DFT results

At the rVV10 level, NiO in Fm-3m (remark: not the ground state) shows a density of 6.484 g/cm^3, a mean nearest-neighbour (NN) spacing of 2.123 Å, a lattice parameter along the a axis of 4.245 Å and a mean Ni-site bond distance (CN = 3) of 2.123 Å. As measured, it has a density of 6.7 g/cm³ (approximate) and a = 4.18 Å (NaCl type, phase in directionally solidified NiO-Gd2O3 eutectic, X-ray diffraction).